{"formula": "ordered Ga0.875Al0.125As", "sg": "F-43m, #216", "case": "substitutional zirconium impurity at the gallium site (Zr_Ga), ordered alloy, 24g site, 4 As neighbours at a mean 2.46 Å", "xc": "r²SCAN", "Bader charge of the Zr atom (defect charge +1) [e]": 1.78, "Bader charge of the Zr atom (defect charge 0) [e]": 1.60}
{"formula": "fluorinated monoclinic ZrO2(-111), with 18.0 F per nm²", "case": "top Zr atom (originally bonded to 6 F; already out on the surface, 6.4 Å from its lattice site) carrying 2 acac (the surface has 2 F fewer), in a rebuilt form of the surface, 1.33 nm² cell", "xc": "r2SCAN+rVV10", "remark": "the surface has many rebuilt forms, and lower ones may exist; the surface is metastable, as it has a lower form", "Bader charge of the Zr atom [e]": 2.77, "total Bader charge of the ligands [e]": -1.05, "outward displacement of the Zr atom [Å]": -0.25, "length of the Zr atom's shortest bond to the surface [Å]": 2.15, "number of the Zr atom's remaining bonds to the surface": 3}
{"formula": "β-ZrF4(100) decorated with a single ZrF4 unit", "case": "added Zr atom (originally bonded to 6 F) carrying 2 I (the surface has 2 F fewer), surface unit cell of 1.54 nm²", "xc": "r2SCAN+rVV10", "Bader charge of the Zr atom [e]": 2.58, "total Bader charge of the ligands [e]": -0.96, "outward displacement of the Zr atom [Å]": 0.26, "length of the Zr atom's shortest bond to the surface [Å]": 2.07, "number of the Zr atom's remaining bonds to the surface": 3}